Simulation summary

PBEsol predicts that wurtzite ZnO with 16.7% Mg on the cation sublattice ((0001)-oriented film at -1% biaxial strain, single Zn40Mg8O48 special quasirandom structure) (remark: not checked against measurements) has a unit-cell dimension a of 3.204 Å and a unit-cell parameter c of 5.251 Å.